Compound, Symmetry, Case, Method, Remark, Result
cubic BN, F-43m, "Co-on-B substitution, charge 0, spin 1, about Cs symmetry, nucleus: B with 4 N at 1.55 to 1.58 Å, 2.58 Å from the atom with the most spin, mean of 2 alike", r2SCAN on HSE06 geometries, in a test radical the isotropic part was over 25% off the all-electron value, isotropic ¹¹B hyperfine coupling a 0.52 MHz; axial ¹¹B hyperfine coupling b (A∥ = a + 2b) 1.23 MHz
4H-SiC, P63mc, "complex of a B-on-C substitution and a P-on-C substitution, 4H polytype, charge +1, spin 1/2, on the quasi-cubic site of C and the quasi-cubic site of C, about C1 symmetry, nucleus: B with 4 Si at 1.93 to 2.01 Å, part of the defect and with the most spin", r2SCAN on HSE06 geometries, in a test radical the isotropic part was over 25% off the all-electron value, isotropic ¹¹B hyperfine coupling a 33.4 MHz; axial ¹¹B hyperfine coupling b (A∥ = a + 2b) 21.8 MHz
low quartz (SiO2), -, "complex of a B-on-Si substitution and a Li interstitial defect, charge -1, spin 1/2, about C1 symmetry, nucleus: B with 4 O at 1.43 to 1.50 Å and 1 Li at 2.42 Å, part of the defect, 4.84 Å from the atom with the most spin", PBEsol on HSE06 geometries, this charge is never the stable one, isotropic ¹¹B hyperfine coupling a 1.17 MHz; axial ¹¹B hyperfine coupling b (A∥ = a + 2b) 0.35 MHz; quadrupole coupling eQVzz/h of ¹¹B -0.63 MHz; net spin on the atom (in its Voronoi cell) 0.000 electrons
wurtzite AlN, P63mc, "B on Al's site next to C on N's site, charge +2, spin 1/2, about Cs symmetry, nucleus: B with 2 N at 1.50 to 1.51 Å and 1 C at 1.54 Å, part of the defect, 1.54 Å from the atom with the most spin", DD-PBE0 on HSE06 geometries, -, isotropic ¹¹B hyperfine coupling a -22.2 MHz; axial ¹¹B hyperfine coupling b (A∥ = a + 2b) 1.90 MHz; quadrupole coupling eQVzz/h of ¹¹B 4.47 MHz; net spin on the atom (in its Voronoi cell) -0.004 electrons